With harmonic transition-state theory on rev-vdW-DF2, we obtain for the dissociation of adsorbed SiH2Cl2 into adsorbed SiHCl2 and H on the Si-terminated C54-TiSi2(111) surface precovered with 10.3 CH3/nm² (supercell area of 1.36 nm²) (remark: this method missed its lab check on clean surfaces' barriers; the surface itself rearranges; the layer rearranges into a lower form than its reference; an adsorbed state may be short-lived; the layer has a lower arrangement that the search missed; counts from the reactant's rearranged layer; may include a further rebuilding of the surface; the barrier may be too low, as DFT didn't follow the whole path) a base-10 logarithm of the forward reaction rate constant in s⁻¹ at 200 °C of -5.5, a base-10 logarithm of the forward reaction rate constant in s⁻¹ at 300 °C of -2.4 and a base-10 logarithm of the forward reaction rate constant in s⁻¹ at 400 °C of -0.2.

Calculations on a tantalum interstitial (Ta_{i}) in cubic ordered Mg0.75Cd0.25Te (No. 215) (alloy with ordered site occupancies) with r²SCAN+rVV10 with HSE06 band edges (remark: a lower state may be missing; spin-orbit coupling matters here, and is left out; less sure for a partly filled d or f shell; a charge may not be stable; the host's gap may be too narrow) yield a trap level Et − Ev (+/0) of 2.48 eV, a trap depth Ec − Et (+/0) of 0.27 eV, a trap level Et − Ev (0/-) of 2.57 eV and a trap depth Ec − Et (0/-) of 0.18 eV.

Calculations on oxygen interstitial defect in a-In-Ga-O, In/Ga = 1/5 with r²SCAN (remark: a learned potential made the glass; not checked against measurements; a lower hop is often missed) yield a standard deviation over sites of the lowest single-hop barrier (charge -2, the spare oxide ion moves on) of 0.25 eV.

Calculations on palladium at the niobium position (PdNb) in hexagonal niobium disilicide (NbSi2) (No. 180) (chemical-potential range limited by precipitation of the pure elements or by vacancies forming spontaneously, without other compounds as competing phases) with RPBE on r²SCAN geometries (remark: not checked against measurements) yield a Pd impurity formation energy in the Nb-rich limit, referenced to bulk Pd of 1.83 eV and a Pd impurity formation energy in the Si-rich limit, referenced to bulk Pd of 0.25 eV.

Calculations on Ge on Si's site next to interstitial H in 4H-SiC (P63mc) (on the quasi-cubic site of Si, net spin 0 μB at charge +1 and 1 μB at charge 0, in a metastable form at charge +1) with HSE (remark: one charge is never the lowest (negative U)) yield a trap level Et − Ev (+/0) of 2.36 eV and a trap depth Ec − Et (+/0) of 0.79 eV.

With rev-vdW-DF2, we obtain for Ir(hfac)(CO)2* → Ir(CF3C(O)CC(CF3)O)(CO)2* + H* on Ir(111) + 7.4 Si/nm² (1.61 nm² cell, hfac: hexafluoroacetylacetonate) (remark: the surface itself rearranges) a C-H bond length in the transition state (breaking bond) of 1.81 Å, a TS imaginary mode frequency with a frozen slab (absolute value) of 1287 cm⁻¹, a q_ads(TS), net Bader charge of -2.76 e and a ZPE correction to Ea,fwd of -0.22 eV.

With RPBE ΔSCF on r²SCAN+rVV10 geometries, we obtain for a C atom (bonded to 3 F, and to Ti of the surface) of intact adsorbed CF3 on bare TiN (100) substrate (surface concentration Γ = 0.86 nm⁻²) (remark: not checked against measurements) an EB(C 1s) + Φ(adsorbate-free surface) − EB(C 1s of C bonded to 4 H in gas-phase CH4) of 1.14 eV.

Calculations on the oxygen interstitial (O_i) in the vicinity of the SiO2–4H-SiC(1-100) interface (0.1 Å from interface 2 on the a-SiO2 side, q = +2: 1 C + 2 Si neighbours, q = -2: 2 Si neighbours) with TASK (remark: one site in one model; shallow levels aren't counted; its rebonding leaves an atom further out short of a bond; its depth differs with its charge) yield a thermodynamically stable charge state with EF at the 4H-SiC valence band maximum of 1 e and a most stable charge state when EF lies at the CBM of 4H-SiC of -2 e.

With r²SCAN with HSE06 band edges, we obtain for lead at the lanthanum position (PbLa) in bixbyite lanthanum oxide (site 8a, first shell 6 × O at 2.45 Å on average, in the dopant's best-case growth limit, with Pb at -1.49 eV and La at -7.53 eV versus their elemental reference phases) (remark: not checked against measurements) a defect formation energy at the valence band maximum (q = +1) of -1.08 eV, a defect formation energy at the valence band maximum (q = 0) of 1.21 eV, a defect formation energy at the valence band maximum (q = -1) of 2.96 eV, a defect formation energy at the valence band maximum (q = -2) of 7.46 eV, a defect formation energy at the valence band maximum (q = -3) of 12.05 eV and a defect formation enthalpy with the Fermi energy at midgap of 0.50 eV.

Calculations on H3PO4-assisted hydrolysis of the Ge–Ge bond in the germanium cluster model GeH(GeH3)2-GeH3 in aqueous solution (extra explicit H2O: 3, etchant: 1 mol/L, pathway: direct, no adduct) with B3LYP-D4/C-PCM (remark: this method missed its lab check; rough, as its top isn't a saddle; ωB97M-V's barriers for Ge and SiGe are far above those from measured etch rates) yield a free energy difference at 25 °C between the two points that fix the ωB97M-V barrier (upper minus lower) of 187.8 kJ mol⁻¹.

Calculations on gadolinium at the yttrium position (GdY) in monoclinic Al3YN4 (No. 8) (ordered alloy, elemental reference states for all atomic chemical potentials) with rev-vdW-DF2 with HSE06 band edges (remark: the guest's 4f shell is frozen; not checked against measurements) yield a defect formation enthalpy with the Fermi energy at midgap of 0.54 eV and a favoured charge state with the Fermi energy at the middle of the band gap of 0.00 e.

Calculations on the band of the scissor of CH2 bonded to C and N (mixed with the antisymmetric deformation of CH3 bonded to N; antisymmetric deformation of CH3 bonded to C; one mode per cell) at the reacting site after the step N-Hf(NH2)(NEtMe)2* + NH3 → N-Hf(NH2)2(NEtMe)* + HNEtMe (earlier: Hf(NEtMe)4 binds at N-H and loses NEtMe as HNEtMe, then NH3 replaces the grafted group's NEtMe with NH2, releasing HNEtMe) on β-Si3N4(0001) with NH2 and NH coverages of 6.0 and 6.0 nm⁻² (1.5 nm² surface cell) with GGA-PBEsol (remark: not checked against measurements; the product may have lower forms; rough, from few k-points) yield an infrared intensity per cell, sum of the two in-plane polarizations of 9.1 km/mol.

Calculations on interstitial Au in B-Nb2O5 (C2/c) with G0W0 from r²SCAN + r²SCAN relaxation energies (remark: a lower state may be missing; spin-orbit coupling matters here, and is left out; less sure for a partly filled d or f shell; an unsure finite-size correction; the host's gap is unsure; not converged with the cell's size; not checked against measurements) yield a trap level Et − Ev (5+/3+) of 1.21 eV.

With rev-vdW-DF2, we obtain for dissociation of adsorbed SiH3CH3 into adsorbed CH3 and SiH3 on the Si-terminated (112) surface of tetragonal MoSi2 carrying 8.1 Cl atoms per nm² (supercell area of 1.24 nm²) (remark: this method missed its lab check on clean surfaces' barriers; the surface itself rearranges; the layer has a lower arrangement that the search missed; the layer rearranges into a higher form than its reference, and a lower one may exist; may include a further rebuilding of the surface) an intrinsic activation energy of the surface step, from the adsorbed reactant of 2.56 eV.

With DD-PBE0 on HSE06 geometries, we obtain for a tantalum interstitial (Ta_{i}) in sapphire (alumina) (charge +1, spin 1, about S6 symmetry, nucleus: Ta with 6 O at 2.15 Å and 2 Al at 2.30 Å, part of the defect and with the most spin) (remark: transition-metal guests' couplings missed their lab check; the orbital term is left out, and may be large; the isotropic part lacks core polarization) an anisotropic hf constant b(¹⁸¹Ta) (defined by A∥ = a + 2b) of -16.0 MHz.

With HISS, we obtain for interstitial O in the near-interface region of the Al2O3/GaN(0001) system (2.2 Å into the GaN from interface 1, the Ga face, (0001), of GaN against Al2O3, bonded to 4 Ga at charge +2, bonded to 3 Ga at charge -2, Fermi level at the VBM of GaN, against O2 molecules) (remark: one site in one model; includes a wider rearrangement of the stack; the defect moves or rebonds away from this site; its depth differs with its charge; not checked against measurements) a formation energy, charge state +1 of -1.10 eV.